formula	space group	functional	mean distance d_avg of the 6 nearest atoms from the N site [Å]
monoclinic Nb4Ta2As3N3	Cm, no. 8	DFT (r2SCAN)	2.333
monoclinic NbTaAsN	Cm, no. 8	DFT (r2SCAN)	2.300